Relaxed structures from a DFT study of the recoil ejection of Cl from the surface of initially bare cubic TaN(100), then modified (added Cl: 7.8 per nm²)

They can include metastable forms, forms that only their symmetry keeps from distorting, and reference structures, such as a clean host or a free molecule. Many lattices were held, and may come from another functional. Learned potentials proposed many of the starting structures, and made any amorphous part.

A slab (6 Cl, 32 N and 32 Ta atoms, net moment 3.8 μB), relaxed in r2SCAN with the first 32 atoms held:
70
Lattice="8.7743 0 0 0 8.7743 0 0 0 23" pbc="T T F"
N 0 0 2
Ta 2.194 0 2
N 4.387 0 2
Ta 6.581 0 2
Ta 0 2.194 2
N 2.194 2.194 2
Ta 4.387 2.194 2
N 6.581 2.194 2
N 0 4.387 2
Ta 2.194 4.387 2
N 4.387 4.387 2
Ta 6.581 4.387 2
Ta 0 6.581 2
N 2.194 6.581 2
Ta 4.387 6.581 2
N 6.581 6.581 2
Ta 0 0 4.194
N 2.194 0 4.194
Ta 4.387 0 4.194
N 6.581 0 4.194
N 0 2.194 4.194
Ta 2.194 2.194 4.194
N 4.387 2.194 4.194
Ta 6.581 2.194 4.194
Ta 0 4.387 4.194
N 2.194 4.387 4.194
Ta 4.387 4.387 4.194
N 6.581 4.387 4.194
N 0 6.581 4.194
Ta 2.194 6.581 4.194
N 4.387 6.581 4.194
Ta 6.581 6.581 4.194
N 4.255 0.097 6.437
N 2.328 2.012 6.376
Ta 0.118 2.31 6.409
Ta 2.107 4.236 6.401
Ta 6.474 4.255 6.41
N 4.293 4.51 6.437
N 2.347 6.427 6.386
Ta 4.556 6.707 6.418
Ta 2.058 8.616 6.357
N 8.675 0.116 6.466
N 6.718 2.079 6.468
Ta 4.511 2.279 6.501
N 8.679 4.484 6.478
N 6.711 6.443 6.466
Ta 0.097 6.661 6.541
Ta 6.493 8.67 6.501
Ta 2.241 2.223 8.428
Ta 2.104 6.582 8.445
N 0.036 2.213 8.519
N 4.391 6.573 8.507
N 2.192 8.773 8.479
Ta 4.439 0.07 8.648
Ta 4.378 4.272 8.649
N 2.19 4.406 8.555
N 6.587 4.379 8.601
N 6.614 0.014 8.74
Ta 6.473 2.174 8.73
Ta 0.029 4.491 8.709
Ta 6.644 6.615 8.73
Ta 8.758 8.659 8.693
N 4.344 2.163 8.766
N 8.773 6.572 8.817
Cl 4.015 8.697 10.947
Cl 0.369 0.056 10.987
Cl 6.575 2.219 11.023
Cl 0.333 4.33 11.007
Cl 4.037 4.431 10.958
Cl 6.552 6.545 11.023
